Task: estimate the DFT (r2SCAN) result for a Si DB with three O nearest neighbours near the Si(001)/SiO2 interface (model #3) (3.6 Å into the amorphous SiO2 from interface 2, total charge 0, reaction: Si• + HF → Si-F + H) (remark: one path at one site in one model; the released atom ends up bonded, not free; not checked against measurements).
Answer: forward energy barrier 1.01 eV

Task: estimate the DFT (r2SCAN) result for an O vacancy near the interface of SiO2 on the polar faces of 4H-SiC (3.1 Å into the amorphous SiO2 from interface 1, the Si face, (0001), of 4H-SiC against SiO2, total charge 0, reaction: Si-Si + H2 → Si-H + H-Si) (remark: one path at one site in one model; not checked against measurements).
Answer: forward energy barrier 1.64 eV, reverse activation energy 2.49 eV and energy difference between final and initial states, E_f − E_i -0.85 eV

Task: estimate the r²SCAN+rVV10 result for host Si-O bond close to the interface of an amorphous SiO2 film on amorphous InGaZnO4 (0.4 Å into the amorphous InGaZnO4 from interface 1, total charge 0, reaction: Si-O + H2 → Si-H + H-O) (remark: one path at one site in one model; not checked against measurements).
Answer: forward energy barrier 1.74 eV, reverse activation energy 1.82 eV and energy difference between final and initial states, E_f − E_i -0.08 eV